DFT results

compound & space group & theory & result \\
\hline
triclinic CaMo3S4 & No. 2 & hybrid DFT (HSE06) & theoretical direct band gap 2.07 eV; theoretical SOC-corrected band gap 1.88 eV \\
monoclinic Li2IrGa6As7 & No. 5 & r²SCAN+rVV10 & cell volume per atom 20.5 Å³ per atom \\
tetragonal Be2SnGe2As2Te & No. 115 & r²SCAN+rVV10 & magnetic moment per atom 0.00 μB per atom \\
rhombohedral Hf3Bi2N2 & No. 166 & r²SCAN+D4 & shear modulus 38 GPa; elastic modulus 96 GPa \\